First-principles data

PET-OMat-S (machine-learned potential) gives tetragonal MnLiBr<sub>4</sub> (I-4) a volume of 34.6 Å³ per atom.
LDA predicts that 4H-silver (+2.4% strain applied along the [11-20] axis) has a density of states within about 0.2 eV of the Fermi level of 0.268 states/eV per atom, a mean Fermi velocity of 13.57 10⁵ m/s, an energy relative to the unstrained cell of 3.027 meV/atom and a uniaxial stress, positive in tension of 2.417 GPa.